Simulation summary

barium silver cadmium sulfide (Ba₂Ag₂Cd₂S₅) (space group #12) | HSE06 | mean distance from Ag to its 3 nearest neighbours: 2.516 Å
Ba₂Y₂Zn₃Ag₅ intermetallic (space group #1) | r²SCAN | mean distance from Ag to its 3 nearest neighbours: 2.747 Å
La₄Pt₂CuAg₅ intermetallic (space group #42) | r²SCAN | mean distance from Ag to its 3 nearest neighbours: 2.705 Å
Fr₂Rb₂CuAg₃Te₄ (space group #8) | HSE06 | mean distance from Ag to its 3 nearest neighbours: 2.781 Å | mean distance from Cu to its 3 nearest neighbours: 2.682 Å
Ba₄Au₂CuAgAs₄ (space group #44) | r²SCAN | mean distance from Ag to its 3 nearest neighbours: 2.693 Å